compound & system & theory & remark & charged-state formation energy (q = -1) [eV] \\
\hline
interstitial Cl in non-crystalline Ga-Zn oxide of metal ratio Ga:Zn = 2:1 & E$_{F}$ = E$_{CBM}$, with respect to ½Cl$_{2}$, site geometry at charge -1: chloride ion, d(Cl–Ga) = 2.26 Å, d(Cl–Zn) = 2.55 Å & DD-PBE0 & a learned potential made the glass; not checked against measurements; one site in one model; includes a lasting rearrangement of the glass & -0.93 \\